[HSE] ferroelectric orthorhombic HfO₂, nearest-neighbor Sc_Hf–Ti_Hf pair (remark: the host may rearrange around Sc_Hf–Ti_Hf(+2); the host may rearrange around Sc_Hf(+1); the host may rearrange around Ti_Hf(+2)): binding energy for Fermi level at the host's own trapped hole's level (energy released on pairing) = -0.05 eV